DFT results

PBE0-D3(BJ) predicts that the gas-phase reaction Ge(nBu)Cl3 → GeCl3 + nBu has a Ge-C distance to the leaving ligand in the reactant of 1.929 Å, a total Wiberg-Mayer bond order to the leaving ligand of 0.88, a relaxed force constant of the bond that breaks of 262 N/m, a Bader charge on the leaving ligand in the reactant of -0.21 e and an electronic dissociation energy to unrelaxed fragments of 351 kJ/mol.
PBE0-D3(BJ) predicts that the gas-phase reaction GeMe3(OEt) → GeMe2(OEt) + Me has a Ge-C distance to the leaving ligand in the reactant of 1.946 Å, a total Wiberg-Mayer bond order to the leaving ligand of 0.88, a relaxed force constant of the bond that breaks of 258 N/m, a Bader charge on the leaving ligand in the reactant of -0.39 e and an electronic dissociation energy to unrelaxed fragments of 374 kJ/mol.
PBE0-D3(BJ) predicts that the gas-phase reaction GeMe3(NH2) → GeMe2(NH2) + Me has a Ge-C distance to the leaving ligand in the reactant of 1.955 Å, a total Wiberg-Mayer bond order to the leaving ligand of 0.86, a relaxed force constant of the bond that breaks of 250 N/m, a Bader charge on the leaving ligand in the reactant of -0.41 e and an electronic dissociation energy to unrelaxed fragments of 365 kJ/mol.
PBE0-D3(BJ) predicts that the gas-phase reaction GeCl4(CO) → GeCl4 + CO (remark: a ligand is only loosely held) has a Ge-C distance to the leaving ligand in the reactant of 3.814 Å, a total Wiberg-Mayer bond order to the leaving ligand of 0.00, a Bader charge on the leaving ligand in the reactant of 0.00 e and an electronic dissociation energy to unrelaxed fragments of 7 kJ/mol.